RuNi3Al4 in P4/mmm by PBEsol => calculated band-gap energy 0.00 eV
orthorhombic carbon tetrafluoride (CF4) in Fdd2 by HSE06+D3(BJ) => calculated band-gap energy 11.69 eV
trigonal Al5Pt4Ni in P3m1 by mBEEF => calculated band-gap energy 0.00 eV
tetragonal AlCu3Ru in I4mm by WC => calculated band-gap energy 0.00 eV
Hf3Cr2In3 in Immm, spins alternating (001) planes by PBEsol => calculated band-gap energy 0.00 eV
monoclinic H2TeNF5 in P2_1 by QSGW => calculated band-gap energy 7.71 eV
monoclinic ordered Y2Se0.5Te2.5 in C2/m, (010) in-plane biaxial strain of +2.4% by r2SCAN (remark: doubtful: the gap is so narrow that the bands may be crossed or inverted) => calculated band-gap energy 0.11 eV
trigonal W2HfSe4Te2 in P3m1 by r²SCAN+rVV10 => calculated band-gap energy 0.00 eV